tantalum niobium cobalt carbide (TaNb5Co10C4) (space group No. 83) / PBE / a-axis lattice constant 9.155 Å / c lattice constant 2.760 Å
Na2CoHfO4 (space group C2/m) / PBE / ρ_calc 6.158 g/cc / average nearest-neighbor distance 2.179 Å / a-axis lattice constant 11.07 Å / b-axis length 3.148 Å / c lattice constant 5.443 Å / angle β between the conventional lattice vectors a and c 98.78 °